Simulation summary

crystal  symmetry  case  theory  remark  result
NaMgSb  P4/nmm  -  r²SCAN+rVV10  -  modulus of rigidity 18 GPa; Young's modulus (Y) 46 GPa
La4Si2PO8Cl  P21  -  r²SCAN+rVV10  -  E_form -3.1 eV atom⁻¹
CeScSb2  R-3m  -  r²SCAN  the magnetic order is undecided  maximum on-site magnetic moment 1.01 μ_B; magnetic polarization J 0.00 T; absolute DOS spin polarization at EF 0.00 %
Ta5SeS2  P4mm  -  r²SCAN+D4  -  theoretical Eg 0.0 eV
LuCu3O6  C2/m  -  r²SCAN  -  volume per atom 11 Å^3/atom
Ba6BiAl(BO3)6  R-3  (3-2-12) surface  band alignment in G0W0 (on r²SCAN's bands)  about 0.6 eV less on a face of like energy  G₀W₀ ionization energy (IE) of the lowest-energy facet 6.78 eV; depth of the G0W0 conduction band minimum below the vacuum level at the most stable surface 0.41 eV
Ba4CaGa2Sb  I4/mcm  -  r²SCAN  -  maximum on-site magnetic moment 0.13 μ_B; magnetic polarization J 0.04 T; absolute DOS spin polarization at EF 99 %
GdNb15C16  Im-3m  -  r²SCAN  the magnetic order is undecided  net spin moment 0.2 μ_B/atom